## Hf3NbS8 in P-3m1
rVV10 results
energy of formation: -1.53 eV/atom